Simulation summary

Formula; Method; Nearest-neighbour distance to Ir at the preferred adsorption site [angstrom]; Height h at the preferred adsorption site, above the top atom of the clean surface [angstrom]; net atomic charge from Bader analysis at the most stable site [e]; Hirshfeld spin moment (absolute value) of the adsorbed atom at its global-minimum adsorption site [Bohr magnetons]
single carbon atom on the (100) face of iridium; r²SCAN+rVV10; 2.03; 0.68; -0.61; 0.00